First-principles data

SiO2 on Si(001) under 1.5% biaxial tension, Si vacancy (charge +1; spin moment 1 μB; 7.6 Å into the Si from the interface; nearest its centre are Si at 2.0 Å, Si at 2.1 Å and Si at 2.5 Å) in a stack by PBEsol on HSE06 geometries (remark: atoms' shifts narrowly missed their lab check; one small model of the interface) => mean defect-induced chemical shift of the silicon 2p binding energy (initial state, 3 atoms, lower-valued of 2 environments at 3.8 Å from the defect centre) 0.24 eV, defect-induced Si 2p core-level binding energy shift (initial-state approximation, single atom at 3.8 Å from the defect centre, higher-valued of 2 groups there) 0.36 eV, initial-state Si 2p binding-energy shift caused by the defect, mean over 2 atoms 3.9 Å from the defect's centre, the 3rd highest in value of 3 sorts there 0.13 eV, defect-caused initial-state shift of the Si 2p binding energy averaged over the 2 atoms 3.9 Å from the defect's center that form the 2nd highest-valued of 3 sorts there 0.23 eV, initial-state contribution to the defect-induced Si 2p binding-energy shift ΔEB of an individual atom 3.9 Å from the defect center (algebraically largest of 3 distinct shifts at that distance) 0.36 eV, defect-induced initial-state Si 2p CLS of a single atom at 4.1 Å from the centre of the defect 0.33 eV
Al2O3 on (001) silicon, Si dangling bond (backed by two Si and one O) with P in place of the Si (charge -2; 0.5 Å into the Si from the interface; nearest its centre are P at 0.0 Å, Si at 2.2 Å and Si at 2.2 Å) in a stack by PBEsol on HSE06 geometries (remark: atoms' shifts narrowly missed their lab check; one small model of the interface; includes a wider rearrangement of the stack; the defect has rebonded away from its first site) => mean initial-state Si 2p core-level shift (CLS) in binding energy due to the defect for 2 atoms at 2.2 Å from its centre -0.12 eV, defect-induced initial-state Al 2p CLS of a single atom at 2.6 Å from the centre of the defect -0.55 eV, defect-induced ΔEB(O 1s) (initial state, one atom 3.0 Å from the defect center, lower of 2 distinct values there) -1.91 eV, defect-induced O 1s core-level binding energy shift (initial-state approximation, single atom at 3.0 Å from the defect centre, higher-valued of 2 groups there) -0.45 eV, mean initial-state Si 2p core-level shift (CLS) in binding energy due to the defect for 2 atoms at 3.5 Å from its centre -0.51 eV, defect-induced ΔEB(O 1s) (initial state, one atom 3.6 Å from the defect center, lower of 2 distinct values there) -0.99 eV